Computed values

r2SCAN+rVV10 predicts that C12H7Br3O (P-1) has an electric field gradient Vzz at O of 18.2 ×10²¹ V/m², an EFG asymmetry parameter η at the O site of 0.90, a magnitude of the O quadrupole coupling constant of 11.3 MHz and a highest zero-field quadrupole resonance frequency of the O nuclei of 3.03 MHz.
r2SCAN predicts that Rh4Zn3Ge (I4/mmm) has an electric field gradient Vzz at Rh of 2.53 ×10²¹ V/m², an EFG asymmetry parameter η at the Rh site of 0.90, an electric field gradient Vzz at Ge of 0.37 ×10²¹ V/m², an EFG asymmetry parameter η at the Ge site of 0.00, a magnitude of the Ge quadrupole coupling constant of 1.77 MHz and a highest zero-field quadrupole resonance frequency of the Ge nuclei of 0.295 MHz.